DFT results

tetragonal NaLaPb2O6 in #123 | DFT (PBE) (remark: doubtful: it includes the strain energy of another functional's geometry) | energy of formation: -1.50 eV per atom